{"formula": "HfTi5C3N3", "sg": "Cm", "case": "+1.2% equibiaxial strain in (100)", "xc": "r2SCAN", "electronic DOS in a window of about ±0.4 eV centered on the Fermi energy [states/eV per atom]": 0.304, "total energy per atom referenced to zero strain [meV per atom]": 5.424, "mean in-plane stress (negative in compression) [GPa]": 7.054}
{"formula": "ZrSeTe", "case": "nanosheet, biaxially strained in plane by +3%", "xc": "PBEsol", "electronic DOS in a window of about ±0.2 eV centered on the Fermi energy [states/eV per atom]": 0.151, "total energy per atom referenced to zero strain [meV per atom]": 12.62, "average in-plane stress (tensile positive) [N/m]": 1.729}
{"formula": "NaLaZr2O6", "sg": "I-42m", "case": "-1% biaxial strain in the (001) plane", "xc": "PBE", "relative change in the (001) interplanar spacing [%]": 0.636}
{"formula": "B1 ZnO", "xc": "HSEsol", "calculated min. direct gap [eV]": 3.820, "experimental value": "ZnO (P63mc): band gap 3.4 eV (298 K)"}
{"formula": "ordered TiGe0.5Si1.5", "sg": "P2/c", "case": "-2% equibiaxial strain in (001)", "xc": "LDA", "electronic DOS in a window of about ±0.4 eV centered on the Fermi energy [states/eV per atom]": 0.358}
{"formula": "CaTi2Pb2", "sg": "P4/nmm", "xc": "LDA", "electronic DOS in a window of about ±0.2 eV centered on the Fermi energy [states/eV per atom]": 1.702}
{"formula": "HfZr2NbO8", "sg": "Pmm2", "case": "ε_[001] = -0.8%, uniaxial", "xc": "PBE", "average volume per atom [A^3/atom]": 11.2}
{"formula": "Fe2Co2PtNi3", "sg": "P4mm", "case": "ε_[001] = -1%, uniaxial", "xc": "PBE", "average volume per atom [A^3/atom]": 11.8}